Relaxed structures from a DFT study of Sc(Me-amd)Cp2 adsorbed on Sc/Si-terminated ScSi(010) (axes c < a < b)

They can include metastable forms and reference structures, such as a clean host or a free molecule. Learned potentials proposed many of the starting structures, and made any amorphous part.

A slab (C14H19N2Sc45Si44), relaxed in rev-vdW-DF2 with the first 44 atoms held:
124
Lattice="13.552 0 0 -4.034 11.804 0 0 0 27.5" pbc="T T F"
Sc 0.741 0.536 6
Sc 8.998 1.61 6
Sc 3.703 2.683 6
Sc 11.96 3.756 6
Sc 6.666 4.829 6
Sc 1.371 5.902 6
Sc 9.628 6.975 6
Sc 4.334 8.048 6
Sc -0.961 9.121 6
Sc 7.296 10.194 6
Sc 2.001 11.267 6
Si 3.388 0 6.562
Si 11.645 1.073 6.562
Si 6.35 2.146 6.562
Si 1.056 3.219 6.562
Si 9.313 4.292 6.562
Si 4.018 5.365 6.562
Si -1.276 6.439 6.562
Si 6.981 7.512 6.562
Si 1.686 8.585 6.562
Si 9.943 9.658 6.562
Si 4.649 10.731 6.562
Si 10.164 0 8.182
Si 4.869 1.073 8.182
Si -0.425 2.146 8.182
Si 7.832 3.219 8.182
Si 2.537 4.292 8.182
Si 10.794 5.365 8.182
Si 5.5 6.439 8.182
Si 0.205 7.512 8.182
Si 8.462 8.585 8.182
Si 3.167 9.658 8.182
Si -2.127 10.731 8.182
Sc 7.517 0.536 8.744
Sc 2.222 1.61 8.744
Sc 10.479 2.683 8.744
Sc 5.184 3.756 8.744
Sc -0.11 4.829 8.744
Sc 8.147 5.902 8.744
Sc 2.852 6.975 8.744
Sc -2.442 8.048 8.744
Sc 5.815 9.121 8.744
Sc 0.52 10.194 8.744
Sc 8.777 11.267 8.744
Sc 4.87 1.074 10.908
Sc -0.424 2.148 10.944
Sc 7.828 3.229 10.931
Sc 10.782 5.359 10.944
Sc 5.486 6.442 10.937
Sc 8.476 8.585 10.937
Sc 3.169 9.655 10.948
Sc -2.124 10.72 10.934
Sc 6.134 11.802 10.934
Sc 2.523 4.302 10.961
Sc 0.216 7.519 10.965
Si 7.523 0.543 11.458
Si 2.226 1.608 11.49
Si 10.482 2.682 11.491
Si 5.172 3.764 11.504
Si -0.12 4.842 11.512
Si 8.135 5.904 11.491
Si 2.837 6.985 11.541
Si -2.426 8.041 11.518
Si 5.815 9.117 11.476
Si 0.523 10.183 11.51
Si 8.779 11.262 11.486
Si 1.998 11.313 13.05
Si 0.748 0.52 13.13
Si 3.715 2.661 13.12
Si 4.353 8.035 13.107
Si 8.992 1.596 13.155
Si 11.954 3.732 13.155
Si 6.646 4.832 13.161
Si 1.323 5.98 13.171
Si 9.616 6.974 13.162
Si -0.922 9.116 13.186
Si 7.288 10.19 13.165
Sc 6.349 2.143 13.544
Sc 3.399 0 13.551
Sc 11.638 1.061 13.556
Sc 9.293 4.278 13.557
Sc -1.287 6.427 13.643
Sc 6.984 7.513 13.553
Sc 9.952 9.663 13.564
Sc 4.615 10.717 13.581
Sc 1.091 3.213 13.689
Sc 3.939 5.343 13.744
Sc 1.83 8.745 14.065
H 11.181 5.695 15.452
H 0.211 1.929 15.761
N 1.624 3.486 15.805
N 3.389 4.988 15.817
H 5.031 6.296 15.828
H 3.906 10.931 15.821
Sc 0.987 5.689 15.871
C 3.149 10.137 15.91
H 1.273 11.354 16.047
C -1.514 5.762 16.148
C 1.762 10.386 16.134
H 4.372 8.304 16.17
C 3.397 8.775 16.186
C 0.999 2.324 16.432
C 2.621 4.11 16.537
C 4.49 5.629 16.531
H -1.38 7.951 16.502
C 2.161 8.154 16.52
C 1.161 9.186 16.523
H 1.724 1.504 16.576
H -1.228 3.615 16.651
C -1.093 6.949 16.81
H 0.12 9.08 16.793
C -1.016 4.652 16.89
H 5.227 4.896 16.9
H 2.112 7.213 17.09
H 0.514 2.541 17.399
H 4.161 6.26 17.38
H 3.865 2.775 17.678
C 3.098 3.56 17.851
C -0.293 6.576 17.909
C -0.253 5.153 17.972
H 2.287 3.104 18.429
H 3.559 4.334 18.475
H 0.201 7.256 18.6
H 0.239 4.569 18.747

A slab (C14H19N2Sc45Si44), relaxed in rev-vdW-DF2 with the first 44 atoms held:
124
Lattice="13.552 0 0 -4.034 11.804 0 0 0 27.5" pbc="T T F"
Sc 0.741 0.536 6
Sc 8.998 1.61 6
Sc 3.703 2.683 6
Sc 11.96 3.756 6
Sc 6.666 4.829 6
Sc 1.371 5.902 6
Sc 9.628 6.975 6
Sc 4.334 8.048 6
Sc -0.961 9.121 6
Sc 7.296 10.194 6
Sc 2.001 11.267 6
Si 3.388 0 6.562
Si 11.645 1.073 6.562
Si 6.35 2.146 6.562
Si 1.056 3.219 6.562
Si 9.313 4.292 6.562
Si 4.018 5.365 6.562
Si -1.276 6.439 6.562
Si 6.981 7.512 6.562
Si 1.686 8.585 6.562
Si 9.943 9.658 6.562
Si 4.649 10.731 6.562
Si 10.164 0 8.182
Si 4.869 1.073 8.182
Si -0.425 2.146 8.182
Si 7.832 3.219 8.182
Si 2.537 4.292 8.182
Si 10.794 5.365 8.182
Si 5.5 6.439 8.182
Si 0.205 7.512 8.182
Si 8.462 8.585 8.182
Si 3.167 9.658 8.182
Si -2.127 10.731 8.182
Sc 7.517 0.536 8.744
Sc 2.222 1.61 8.744
Sc 10.479 2.683 8.744
Sc 5.184 3.756 8.744
Sc -0.11 4.829 8.744
Sc 8.147 5.902 8.744
Sc 2.852 6.975 8.744
Sc -2.442 8.048 8.744
Sc 5.815 9.121 8.744
Sc 0.52 10.194 8.744
Sc 8.777 11.267 8.744
Sc -0.42 2.144 10.929
Sc 7.831 3.221 10.945
Sc 2.535 4.29 10.932
Sc 10.79 5.368 10.948
Sc 5.492 6.435 10.943
Sc 0.208 7.521 10.941
Sc 8.457 8.582 10.932
Sc 3.166 9.657 10.93
Sc 6.129 11.802 10.93
Sc 4.858 1.069 10.952
Sc -2.116 10.743 10.955
Si 7.51 0.535 11.48
Si 2.226 1.6 11.525
Si 10.478 2.684 11.502
Si 5.184 3.755 11.496
Si -0.115 4.833 11.507
Si 8.129 5.895 11.487
Si 2.85 6.974 11.497
Si -2.43 8.069 11.487
Si 5.812 9.118 11.495
Si 0.507 10.199 11.521
Si 8.789 11.269 11.491
Si 3.7 2.694 13.132
Si 11.974 3.738 13.127
Si 9.608 7 13.058
Si -0.964 9.128 13.149
Si 7.287 10.212 13.121
Si 2.013 11.265 13.12
Si 0.733 0.53 13.154
Si 8.991 1.607 13.156
Si 6.656 4.825 13.187
Si 1.369 5.9 13.16
Si 4.336 8.05 13.172
Sc 11.648 1.071 13.558
Sc 6.327 2.129 13.581
Sc 1.056 3.214 13.565
Sc 4.013 5.361 13.57
Sc 7.003 7.525 13.619
Sc 1.694 8.592 13.557
Sc 9.919 9.642 13.636
Sc 4.643 10.735 13.556
Sc 9.334 4.302 13.704
Sc -1.306 6.436 13.71
Sc 3.402 0.005 13.957
Sc 9.634 6.902 15.649
H 6.76 8.61 15.653
N 9.87 4.659 15.845
N -1.813 6.021 15.834
H -0.193 7.352 15.848
H 8.933 10.135 15.83
H 8.108 3.526 15.881
C 4.489 0.712 16.122
C 3.156 1.2 16.197
H 5.397 1.32 16.155
H 2.868 2.248 16.22
C 7.679 8.305 16.184
H 1.271 10.435 16.161
C -0.953 10.71 16.242
C 0.407 11.096 16.161
H 1.204 0.128 16.326
C 2.288 0.084 16.265
C 8.837 9.151 16.311
H -1.322 9.688 16.263
C 10.96 5.135 16.53
C -0.687 6.638 16.537
C 8.955 3.763 16.553
H 9.434 2.808 16.831
H 0.073 5.899 16.842
C 7.767 7.301 17.193
H 7.034 6.515 17.366
H -0.997 7.224 17.422
C 9.619 8.658 17.39
H 8.514 4.223 17.456
H 12.039 3.741 17.746
H -3.001 9.091 17.748
C 11.359 4.607 17.874
C 8.967 7.512 17.927
H 10.497 4.26 18.456
H -1.656 5.355 18.47
H 9.316 6.918 18.769

A slab (C14H19N2Sc45Si44), relaxed in rev-vdW-DF2 with the first 44 atoms held:
124
Lattice="13.552 0 0 -4.034 11.804 0 0 0 27.5" pbc="T T F"
Sc 0.741 0.536 6
Sc 8.998 1.61 6
Sc 3.703 2.683 6
Sc 11.96 3.756 6
Sc 6.666 4.829 6
Sc 1.371 5.902 6
Sc 9.628 6.975 6
Sc 4.334 8.048 6
Sc -0.961 9.121 6
Sc 7.296 10.194 6
Sc 2.001 11.267 6
Si 3.388 0 6.562
Si 11.645 1.073 6.562
Si 6.35 2.146 6.562
Si 1.056 3.219 6.562
Si 9.313 4.292 6.562
Si 4.018 5.365 6.562
Si -1.276 6.439 6.562
Si 6.981 7.512 6.562
Si 1.686 8.585 6.562
Si 9.943 9.658 6.562
Si 4.649 10.731 6.562
Si 10.164 0 8.182
Si 4.869 1.073 8.182
Si -0.425 2.146 8.182
Si 7.832 3.219 8.182
Si 2.537 4.292 8.182
Si 10.794 5.365 8.182
Si 5.5 6.439 8.182
Si 0.205 7.512 8.182
Si 8.462 8.585 8.182
Si 3.167 9.658 8.182
Si -2.127 10.731 8.182
Sc 7.517 0.536 8.744
Sc 2.222 1.61 8.744
Sc 10.479 2.683 8.744
Sc 5.184 3.756 8.744
Sc -0.11 4.829 8.744
Sc 8.147 5.902 8.744
Sc 2.852 6.975 8.744
Sc -2.442 8.048 8.744
Sc 5.815 9.121 8.744
Sc 0.52 10.194 8.744
Sc 8.777 11.267 8.744
Sc 10.164 -0.001 10.94
Sc 4.867 1.07 10.942
Sc -0.422 2.149 10.939
Sc 7.834 3.219 10.941
Sc 2.538 4.294 10.942
Sc 10.797 5.368 10.941
Sc 5.497 6.439 10.941
Sc 0.207 7.514 10.942
Sc 8.461 8.589 10.94
Sc 3.164 9.656 10.942
Sc -2.125 10.734 10.943
Si 7.519 0.539 11.492
Si 2.222 1.611 11.497
Si 10.48 2.682 11.501
Si 5.187 3.756 11.492
Si -0.111 4.829 11.492
Si 8.146 5.905 11.496
Si 2.852 6.976 11.497
Si -2.443 8.051 11.493
Si 5.814 9.122 11.498
Si 0.521 10.195 11.498
Si 8.777 11.271 11.498
Si 11.969 3.752 13.148
Si 0.743 0.537 13.17
Si 8.999 1.61 13.152
Si 3.705 2.683 13.167
Si 6.661 4.83 13.155
Si 1.368 5.902 13.169
Si 9.627 6.986 13.152
Si 4.332 8.05 13.173
Si -0.961 9.12 13.168
Si 7.298 10.19 13.164
Si 2.003 11.268 13.174
Sc 3.389 0.001 13.573
Sc 11.651 1.071 13.581
Sc 6.348 2.145 13.56
Sc 1.059 3.22 13.565
Sc 9.319 4.315 13.619
Sc 4.018 5.366 13.569
Sc -1.281 6.438 13.574
Sc 6.981 7.511 13.568
Sc 1.684 8.583 13.572
Sc 9.945 9.657 13.568
Sc 4.649 10.735 13.574
H 9.514 3.052 15.462
H 11.406 0.003 15.894
H 11.926 1.75 15.892
H 5.689 10.83 15.894
H 3.91 11.274 15.86
C 9.493 3.964 16.088
H 11.679 4.327 16.437
C 11.53 0.911 16.523
H 7.305 4.233 16.502
C 4.833 11.215 16.476
C 8.337 4.494 16.732
C 10.646 4.548 16.701
H 6.375 0.697 16.794
C 9.14 0.761 17.097
H 12.355 0.686 17.224
N 10.344 1.331 17.206
H 4.622 10.472 17.263
N 8.164 1.474 17.66
C 8.774 5.386 17.736
C 10.196 5.424 17.71
C 6.817 0.965 17.776
H 6.175 1.737 18.222
H 6.748 0.066 18.42
Sc 9.537 3.033 18.356
H 8.134 5.964 18.401
H 10.828 6.026 18.359
H 11.368 1.102 20.043
H 11.996 3.724 20.2
C 10.677 1.913 20.26
C 11.005 3.293 20.333
H 8.724 0.849 20.491
C 9.287 1.78 20.495
C 9.816 4.009 20.628
C 8.753 3.077 20.718
H 9.733 5.086 20.752
H 7.711 3.313 20.929
